First-principles data

compound, symmetry, functional, remark, nonlinear optical coefficient d14 [pm/V]
CuAlTeSe, No. 24, DFT-r2SCAN, signs depend on the cell's orientation, 10.6